DFT results

* zinc telluride, As at the Zn position (As_Zn), charge state +1: HSE06 (remark: from a small supercell, whose images affect the defect strongly) interatomic separation r(As-Te) for the 4 Te atoms closest to As 2.78 angstrom, As–Te stretching force constant for the 4 nearest Te neighbors 3.3 eV/Å²
* pre-reaction complex of the gas-phase ligand exchange TiH3Br + SiH4 → TiH4 + SiH3Br, spin multiplicity 1: ωB97X-D3(BJ) r(Si–Br) for the bond made in the reaction 4.29 angstrom, silicon-bromine bond order from Mayer analysis for the bond that the reaction forms 0.00